First-principles data

α-cristobalite SiO2(101) with 4.9 Q³ silanols/nm², C atom (in a molecule with no bond to the surface; bonded to 2 H and 2 C; C-C 1.52 Å) of intact adsorbed butanal, θ = 0.61 nm⁻² | PBEsol ΔSCF on r2SCAN+rVV10 geometries (remark: not checked against measurements; at best metastable, as a reacted form is lower) | core-level C 1s binding-energy shift (relative to C bonded to 2 H and 2 C in gaseous butanal, 1.52 and 1.52 Å from its heavy neighbours): -0.16 eV
bare Si(100), with buckled dimers (p(2×2)), C atom (bonded to 3 H and N) of intact adsorbed HNEtMe, coverage 0.85 per nm² | PBEsol ΔSCF on r2SCAN+rVV10 geometries (remark: not checked against measurements) | core-level C 1s binding-energy shift (relative to C bonded to 3 H and N in gaseous HNEtMe): -0.02 eV
hydroxylated monoclinic HfO2(-111) surface (2.3 terminal OH/nm², 2.3 bridging OH/nm²), C atom (in C2H5Zn; bonded to 3 H and C) of the adsorbed product of the step O-H* + ZnEt2 → O-ZnEt* + C2H6, θ = 0.76 nm⁻² | PBEsol ΔSCF on r2SCAN+rVV10 geometries (remark: not checked against measurements; the product may have lower forms) | core-level C 1s binding-energy shift (relative to C bonded to 3 H and C in gaseous ZnEt2): -0.97 eV
bare Mo(110), C atom (in CH3; bonded to 3 H, and to 3 Mo of the surface; one of 3 alike) of the adsorbed product of the step AlMe* → Al* + Me* (earlier: AlMe3 monomer dissociates at its bond to Me, then the fragment gives Me to the face), coverage 0.89 per nm² | r2SCAN ΔSCF on r2SCAN+rVV10 geometries (remark: not checked against measurements; the product may have lower forms) | ΔBE(C 1s) vs. C bonded to 3 H and Al in AlMe3(g) (adsorbate-free surface work function added): -0.57 eV | initial-state part of the C 1s shift (relative to C bonded to 3 H and Al in gaseous AlMe3, after adding the adsorbate-free surface's work function): 2.63 eV | final-state (screening) part of the C 1s shift (relative to C bonded to 3 H and Al in gaseous AlMe3, after adding the adsorbate-free surface's work function): -3.20 eV
hydroxylated monoclinic ZrO2(-111) surface (4.5 bridging OH/nm²), C atom (bonded to 3 H and N; one of 4 alike) of intact adsorbed SiMe2(NMe2)2, θ = 0.75 nm⁻² | r2SCAN ΔSCF on r2SCAN+rVV10 geometries (remark: not checked against measurements; a bond of the surface opens) | C 1s XPS chemical shift vs. C bonded to 3 H and one N in gas-phase BDMADMS: -0.58 eV | C 1s BE shift (initial-state only, vs. C bound to 3 H and N in (Me2N)2SiMe2 gas): 0.60 eV | final-state term of the C 1s CLS vs C bonded to 3 H and N in SiMe2(NMe2)2(g): -1.18 eV
Ru(0001)-(2×2) with 0.25 ML of O in hcp sites, C atom (bonded to 3 H and Al, and to Ru of the surface) of intact adsorbed AlMe3, θ = 0.99 nm⁻² | RPBE ΔSCF on r2SCAN+rVV10 geometries (remark: not checked against measurements; partly dissociated, with a bond stretched by over 18%; at best metastable, as a reacted form is lower) | ΔBE(C 1s) vs. C bonded to 3 H and Al in AlMe3(g) (adsorbate-free surface work function added): -0.84 eV
bare RuAl(110) surface, C atom (bonded to 2 C and O, and to Ru of the surface; one of 2 alike) of intact adsorbed acetylacetone (enol), θ = 1.00 nm⁻² | RPBE ΔSCF on r2SCAN+rVV10 geometries (remark: not checked against measurements) | core-level C 1s binding-energy shift (relative to C bonded to O and 2 C in gaseous Hacac, 1.31, 1.38 and 1.49 Å from its heavy neighbours, after adding the adsorbate-free surface's work function): -2.21 eV
OH-terminated amorphous InGaZnO4 (6.9 OH nm⁻²), C atom (bonded to 3 H and Ga; one of 3 alike) of intact adsorbed GaMe3, θ = 0.86 nm⁻² | PBEsol ΔSCF on r2SCAN+rVV10 geometries (remark: not checked against measurements; one small patch, and a learned potential made the glass; the surface is metastable, as it has a lower form; at best metastable, as a reacted form is lower) | ΔEB(C 1s) relative to gas-phase TMGa (C bound to 3 H and Ga): -1.42 eV
0.25 ML O(fcc)/Ir(111)-(2×2), C atom (bonded to 2 H and 2 C; 2.5 Å above the adsorbate-free surface's top heavy atom) of intact adsorbed Ru(EtCp)2, θ = 0.98 nm⁻² | r2SCAN ΔSCF on r2SCAN+rVV10 geometries (remark: not checked against measurements; partly dissociated, with a bond stretched by over 18%; the hole is probably overscreened in this small cell) | core-level C 1s binding-energy shift (relative to C bonded to 2 H and 2 C in gaseous Ru(EtCp)2, after adding the adsorbate-free surface's work function): 0.01 eV | final-state (screening) part of the C 1s shift (relative to C bonded to 2 H and 2 C in gaseous Ru(EtCp)2, after adding the adsorbate-free surface's work function): -1.47 eV
4H-SiC(0001) surface whose top silicon atoms each carry one chemisorbed OH, C atom (bonded to 3 H and C; one of 3 alike) of intact adsorbed AlEt3, θ = 1.02 nm⁻² | PBEsol ΔSCF on r2SCAN+rVV10 geometries (remark: not checked against measurements; an idealized termination) | ΔEB(C 1s) relative to C bound to 3 H and C in the free Al(C2H5)3 molecule: -1.65 eV
hydroxylated α-Al2O3 (0001) facet with bridge-bonded OH at a surface concentration of 15.3/nm², C atom (in C3H7Cl2Si; bonded to 2 H, C and Si) of the adsorbed product of the step O-H* + Si(nPr)Cl3 → O-Si(nPr)Cl2* + HCl, θ = 0.73 nm⁻² | PBEsol ΔSCF on r2SCAN+rVV10 geometries (remark: not checked against measurements; the product may have lower forms) | core-level C 1s binding-energy shift (relative to C bonded to 2 H, C and Si in gaseous Si(nPr)Cl3): -2.23 eV
TiN(111), with a full layer of O in the places of the next N, and H on one O in three, C atom (in C2H7N, which has no bond to the surface; bonded to 3 H and N; one of 2 alike) of reacted Sn(NMe2)4 (split into C6H20N3Sn (with H2 from the slab, with no bond to the surface) and C2H7N (with H from the slab, with no bond to the surface)), coverage 1.08 per nm² | PBEsol ΔSCF on r2SCAN+rVV10 geometries (remark: not checked against measurements; an idealized termination; other products may be lower; the hole is probably overscreened in this small cell) | C 1s core-electron binding energy shift (ΔCEBE) relative to C attached to 3 H and one N in gaseous TDMASn, corrected by adding the work function of the surface without adsorbates: -1.32 eV